Q: What does PBEsol give for Ag grain-boundary diffusion in the (112̄2)[11̄00] symmetric tilt GB of HCP Ru (remark: the same calculation in r2SCAN missed its lab check)?
A: The E(substitutional Ag) − E(most stable Ag state there) is 0.00 eV and the E(Ag_Ru + V_Ru pair) − E(most stable Ag state there) is 2.07 eV.